monoclinic ordered RuI1.5Br1.5 (space group Pm, monoclinic) / r2SCAN+rVV10 / mean Bader charge (Ru) 0.64 e / mean Bader charge (I) -0.12 e / mean Bader charge (Br) -0.31 e
monoclinic Rb2OsBr4F2 (space group C2/m, monoclinic) / r2SCAN+rVV10 / mean Bader charge (Rb) 0.86 e / mean Bader charge (Os) 1.59 e / mean Bader charge (Br) -0.50 e / mean Bader charge (F) -0.66 e
tetragonal Ba4Sr3In (space group P4/mmm, tetragonal) / DFT (r2SCAN) / mean Bader charge (Ba) 0.64 e / mean Bader charge (Sr) -0.33 e / mean Bader charge (In) -1.57 e
rhombohedral RbDyS2 (space group R-3m, rhombohedral) / r2SCAN+rVV10 / mean Bader charge (Rb) 0.80 e / mean Bader charge (Dy) 1.97 e / mean Bader charge (S) -1.38 e